Simulation summary

Pd15AuSn4 (P4/mmm) was studied in r2SCAN, where its ε′(633 nm) equals -7.3 and its imaginary permittivity ε″ at 633 nm equals 28.
Within r2SCAN, Ca3Tm2UN6 (C2/m) is found to have an average QTAIM charge of Ca of 1.45 e, an average QTAIM charge of Tm of 1.95 e, an average QTAIM charge of U of 2.45 e and an average QTAIM charge of N of -1.78 e.
Within r2SCAN, Ca5Cu2Au (I4/mcm) is found to have a reflectivity at 450 nm of 62 %, a reflectivity at 550 nm of 67 %, a reflectivity at 633 nm of 70 % and a reflectivity at 650 nm of 70 %.
Sc4Mg5In (C2/m) was studied in r2SCAN, where its bulk modulus of elasticity equals 52.6 GPa.
AgOs2O2Br6 (Cm) was studied in r2SCAN+rVV10, where its mean Bader atomic volume of silver equals 20.4 Å^3, its mean Bader atomic volume of osmium equals 13.9 Å^3, its mean Bader atomic volume of oxygen equals 11.9 Å^3 and its mean Bader atomic volume of bromine equals 29.7 Å^3.
Within HSE06, CrPaOsO6 (P-31c) is found to have a calculated band gap of 1.3 eV.
CaCd3Br8 (R-3m) was studied in r2SCAN+SOC, where its spin-orbit-induced spin splitting in the valence band equals 0.00 meV, its valence-band spin-splitting coefficient α equals 0.00 eV Å, its conduction band spin-splitting energy equals 0.00 meV and its SOC-induced spin-splitting parameter α (conduction band) equals 0.00 eV Å.
Na(O2)2 (P4/mbm) was studied in r2SCAN shifted to the HSE06 gap, where its long-wavelength index of refraction equals 2.24, its optical dielectric constant equals 5.01, its n at 589 nm equals 2.18, its birefringence Δn at long wavelengths equals 1.224, its optical birefringence at 589 nm equals 1.067 and its direct absorption edge (α = 1 μm⁻¹) equals 1.45 eV.
TlI-type AgCl was studied in r2SCAN, where its CBM effective mass equals 0.28 m_e. When AgCl (Fm-3m) is measured, the electron mass is 0.43 m_e.
Within r2SCAN+U, BaY2NiO5 (Immm) is found to have an average QTAIM charge of Ba of 1.55 e, an average QTAIM charge of Y of 2.18 e, an average QTAIM charge of Ni of 1.25 e and an average QTAIM charge of O of -1.43 e.
Within r2SCAN, Zr3ZnAl3Ge2 (P-62m) is found to have a ⟨ε2^inter⟩ (800–2500 nm) of 27.
TlMgPS4 (P21/m) was studied in r2SCAN, where its effective mass of electrons in the [10−1] direction equals 0.36 m_e, its electron effective mass along the b axis equals 0.59 m_e and its electron effective mass me* at 19° to [101] equals 0.85 m_e.
SrMnAsO6 (P312) was studied in r2SCAN+U, where its magnetization M equals 0.2 Bohr magnetons per atom.
Within r2SCAN, fluorite-type HoH2 is found to have a K0 of 91 GPa.
Within r2SCAN, LaNiRuSi2 (I-4m2) is found to have an imaginary part of the dielectric constant due to interband transitions at 3 eV of 10 and an imaginary part of the dielectric constant due to interband transitions at 5 eV of 7.6.
Within HSE06, CdB3O3(OH)5·H2O (P-1) is found to have a calculated band gap of 6.4 eV.